Computed values

With WC, we obtain for gold indium tin antimonide (Au4InSnSb2) (space group Fmmm, #69) a calculated band gap of 0.00 eV.